Simulation summary

Task: estimate the optB86b-vdW result for SnSSe (S-Sn-Se from the top) on HfSe2 in the AbC CbA stacking (stacking order: bottom → top, anions: uppercase, in-plane lattices: strained to match) (remark: not checked against measurements).
Answer: electrostatic potential difference (vacuum above minus vacuum below) -284.8 mV

Task: estimate the HSE06-D3(BJ) on r2SCAN+rVV10 geometries result for a bilayer of BiTeI (Te-Bi-I from the bottom) in AbC CbA stacking (stacking listed bottom to top, anions in uppercase) (remark: not checked against measurements).
Answer: electrostatic potential difference (vacuum above minus vacuum below) -858.4 mV

Task: estimate the HSE06-D3(BJ) on r2SCAN+rVV10 geometries result for a parallel bilayer of GaSe-type AlS on GaS in AbbA CaaC stacking (stacking order: bottom → top, anions: uppercase, in-plane lattices: strained to match) (remark: not checked against measurements).
Answer: electrostatic potential difference (vacuum above minus vacuum below) 14.7 mV

Task: estimate the rev-vdW-DF2 result for a bilayer of WSSe (Se-W-S from the bottom) on WSSe (S-W-Se from the bottom) in AbA BcB stacking (under a vertical pressure of 4 GPa, sites lettered from the bottom, anions in capitals) (remark: not checked against measurements).
Answer: electrostatic potential difference (vacuum above minus vacuum below) -80.1 mV, interlayer shear frequency ω_S in the rigid-layer model 24.4 1/cm, wavenumber of the rigid-layer breathing mode 43.1 1/cm, ΔE_VB at K (two highest valence bands) 108 meV and atom-averaged electrostatic potential of the upper layer minus that of the lower layer -76.1 mV

Task: estimate the optB86b-vdW result for a bilayer of ZrSSe (S-Zr-Se from the bottom) on PtSe2 in AbC CbA stacking (sites lettered from the bottom, anions in capitals, strained to a common lattice) (remark: not checked against measurements).
Answer: electrostatic potential difference (vacuum above minus vacuum below) -252.8 mV

Q: What does rev-vdW-DF2 give for a bilayer of BiTeBr (Te-Bi-Br from the bottom) in AbC CaB stacking (stacking listed bottom to top, anions in uppercase) (remark: not checked against measurements)?
A: The electrostatic potential difference (vacuum above minus vacuum below) is -1540.0 mV.